Calculated properties

InAlN2 [Pna21], (100) surface, 5.7 Å film by DFT-PBEsol => average nearest-neighbor distance 1.868 Å, extent of the slab's atomic coordinates along the surface normal 3.891 Å, shortest interatomic distance d_min 1.771 Å
(100) IrPdGe surface [P4/nmm], 9.6 Å thin film by DFT-PBEsol => average nearest-neighbor distance 2.442 Å, extent of the slab's atomic coordinates along the surface normal 7.906 Å, shortest interatomic distance d_min 2.374 Å